Compound; System; Method; Remark; E_ads before reaction (negative = bound) [eV]; ΔE_rxn (separated reactants → separated products) [eV]; E(adsorbed products before desorption) − E(separated reactants) [eV]; Desorption energy E_des of the gaseous product [eV]
(101)-oriented alpha-cristobalite SiO2 with a silanol number of 4.9 OH/nm2 (all single silanols); "reaction O-P(NMe2)2* + H2O → O-P(NMe2)(OH)* + HNMe2 (co-reactant's ligand exchange; following O-H* + P(NMe2)3 → O-P(NMe2)2* + HNMe2; the grafted P is bonded to one O of the surface), computational cell spanning 1.63 nm^2"; r²SCAN+rVV10; not checked against measurements; -0.81; -0.05; -0.85; 0.80